First-principles data

According to DFT (PBE), Ge substituting for P in GaP in P3m1 (1 in 18) has a lattice constant a of 3.891 Å, a unit cell dimension c of 6.411 Å, a mean dopant-site bond length (CN = 4) of 2.424 Å and a ΔV_atom/V_atom of 0.787 %.

At the DFT (PBEsol) level, B3P2As in I-4m2 shows a lattice constant a of 3.256 Å, a unit cell dimension c of 13.83 Å, a crystallographic density D_x of 3.836 g/cc, an average nearest-neighbor distance ⟨d_NN⟩ of 1.981 Å and an average nearest-neighbor distance around As (CN = 4) of 2.041 Å.